Computed values

CHOH/Rh(111) with 1.9 acac nm⁻² preadsorbed, 1.57 nm² cell, acac: acetylacetonate by rev-vdW-DF2 (remark: this method missed its lab check on clean surfaces) -> formation energy (against CH4(g), H2O(g) and H2(g)) 1.11 eV